## Lu2AsTe [R-3m]
G0W0 from r2SCAN results
G0W0 quasiparticle lifetime of electrons 2 eV above the Fermi level: 6.8 fs
G₀W₀ IMFP for 2 eV electrons: 3.1 nm
G₀W₀ IMFP for 5 eV electrons: 0.8 nm
quasihole lifetime at 2 eV from one-shot GW: 20.5 fs
G0W0 hole inelastic mean free path at 2 eV: 10.6 nm

## SnGe2Te4 [R-3m], start: r²SCAN
G0W0 from r2SCAN results
G0W0 quasiparticle lifetime of electrons 2 eV above the Fermi level: 17.7 fs
G₀W₀ IMFP for 2 eV electrons: 9.8 nm
quasihole lifetime at 2 eV from one-shot GW: 4.4 fs
G0W0 hole inelastic mean free path at 2 eV: 3.2 nm
G₀W₀ IMFP for 5 eV electrons: 1.7 nm

## TiNi2Ga2 [P-3m1]
G0W0 from r2SCAN results
G0W0 quasiparticle lifetime of electrons 2 eV above the Fermi level: 3.4 fs
G₀W₀ IMFP for 2 eV electrons: 1.4 nm
G₀W₀ IMFP for 5 eV electrons: 1.1 nm
quasihole lifetime at 2 eV from one-shot GW: 8.9 fs
G0W0 hole inelastic mean free path at 2 eV: 1.3 nm

## Hf4CN3 [P3m1], start: r²SCAN
G0W0 from r2SCAN results
G0W0 quasiparticle lifetime of electrons 2 eV above the Fermi level: 10.3 fs
G₀W₀ IMFP for 2 eV electrons: 5.2 nm
quasihole lifetime at 2 eV from one-shot GW: 10.9 fs
G0W0 hole inelastic mean free path at 2 eV: 4.2 nm
G₀W₀ IMFP for 5 eV electrons: 1.2 nm